First-principles data

Formula	Space group	Case	Method	Diagonal element of the isotropic on-site force-constant matrix of Sr [eV/Å²]
cubic InP	No. 216	point defect Sr_{In}, net charge -1 e	r2SCAN	7.1